First-principles data

SrRhAgGe [#129]
functional: r2SCAN
ε″ (interband, 0.5 eV): 22
ε″ (interband, 0.75 eV): 27
ε″ (interband, 1 eV): 18
ε″ (interband, 1.25 eV): 17
ε″ (interband, 1.5 eV): 17
ε″ (interband, 2 eV): 12

DyPt2In [#194]
functional: r2SCAN
distance between the nearest platinum and indium atoms: 2.75 Å
distance between the nearest dysprosium and platinum atoms: 2.98 Å

RaHfF6 [#166]
functional: r2SCAN
distance between the nearest hafnium and fluorine atoms: 2.00 Å
distance between the nearest radium and fluorine atoms: 2.85 Å

MnPd9Sn2 [#123]
functional: r2SCAN
Fermi-level density of states g(EF) in the presence of SOC: 0.57 per eV per atom

Ru2TaSn [#139]
functional: r2SCAN
average Bader volume of Ru: 17.6 Å3
average Bader volume of Ta: 13.4 Å3
average Bader volume of Sn: 15.7 Å3

RhICl2 [#12]
functional: r2SCAN+rVV10
main component Vzz of the EFG tensor at Cl: -19.3 ×10²¹ V/m²
η of the EFG at Cl: 0.40
size of the Cl NMR quadrupolar coupling CQ: 38.0 MHz
max. NQR freq. (Cl): 19.5 MHz

Ba6Ru2ON6 [#148]
functional: HSE06
computed lowest direct bandgap: 0.76 eV

monoclinic SiAs [C2/m]
functional: r2SCAN+rVV10 shifted to the HSE06 gap
static refractive index n(0): 3.16
ε∞: 9.95
refractive index at 589 nm: 3.59
optical birefringence (λ → ∞): 0.217
birefringence at 589 nm: 0.141
E_onset (direct absorption, α = 1/μm): 2.13 eV

MgHf3Pt2 [Pmc21]
functional: r2SCAN
average Bader volume of Mg: 6.5 Å3
average Bader volume of Hf: 15.4 Å3
average Bader volume of Pt: 33.5 Å3

Li2Mg8Ni [#12]
functional: r2SCAN
density of states at the Fermi level: 0.34 per eV per atom

Cd2P3I [#15]
functional: r2SCAN
formation enthalpy: -0.33 eV/atom

KCo2PdBr8 [#2]
functional: HSE06
highest Co on-site moment magnitude within atom-centered spheres: 2.56 μB
highest Pd on-site moment magnitude within atom-centered spheres: 0.48 μB

NaSbBr2F4 [P42/m]
functional: r2SCAN
mean Bader charge on sodium atoms: 0.92 e
mean Bader charge on antimony atoms: 2.90 e
mean Bader charge on bromine atoms: -0.43 e
mean Bader charge on fluorine atoms: -0.74 e

CaZrRuO6 [#163]
functional: r2SCAN
Js: 0.20 T
spin polarisation at the Fermi level: 100 %

TlCa2PuBr8 [P2/m]
functional: r2SCAN+rVV10
cell volume per atom: 34.6 Å³ per atom

Sr2TeF2 [#139]
functional: r2SCAN
electron effective mass in the ab plane: 0.87 m0
electron effective mass along the c axis: 3.2 m0